HSE06 run on zinc blende gallium arsenide, defect pair of a Si-on-Ga substitution and a vacant Ga site (SiGa–VGa), charge -1, spin 1/2, about C1 symmetry, nucleus: As with 3 Ga at 2.42 to 2.46 Å, 3.6 Å from the atom with the most spin finished: quadrupole coupling eQVzz/h of ⁷⁵As = -42.7 MHz, field-gradient asymmetry η = 0.41, net spin on the atom (in its Voronoi cell) = 0.094 electrons, net s spin on the atom (in its PAW sphere) = 0.009 electrons, net p spin on the atom (in its PAW sphere) = 0.047 electrons